DFT results

BiSbSeTe2 [R3m] was studied in r2SCAN+rVV10, where its average volume per atom equals 31.8 Å³ per atom.
the calcium orthoborate (103) surface [Pnnm] was studied in r2SCAN, where its surface energy equals 0.84 J/m^2.
Ti2Mo3CrC6 [P-6m2] was studied in r2SCAN, where its average volume per atom equals 9.8 Å³ per atom.
Within AMSET without the carriers' screening of phonons (r2SCAN's bands fitted to HSE06's, with spin-orbit coupling), CdPSb [P4_12_12] (temperature: 600, bands: hse06, carriers: electrons, doping: 19) is found to have an n-type carrier mobility at 600 K computed with AMSET of 42 cm² V⁻¹ s⁻¹, an electron mobility μe at 600 K along the second-highest-mobility axis (AMSET) of 53 cm² V⁻¹ s⁻¹, a polar optical phonon (POP) fraction of intrinsic electron scattering at 600 K of 96 %, an electron POP scattering rate at 600 K (undoped crystal) of 57.3 per ps, a μe (n = 10¹⁹ cm⁻³, 600 K, AMSET) of 32 cm² V⁻¹ s⁻¹ and an electrical conductivity at an electron concentration of 10¹⁹ cm⁻³ and 600 K (AMSET) of 51 S/cm.